According to r²SCAN, a Zn atom (bonded to 4 O at 1.94 to 2.15 Å) in amorphous InGaZnO4 quenched at 3 K/ps (defect-free, quenched sample 8) (remark: such values missed their lab check; a learned potential made the glass) has a ⁶⁷Zn quadrupolar coupling constant C_Q of 33.9 MHz and a quadrupole asymmetry parameter η of 0.41.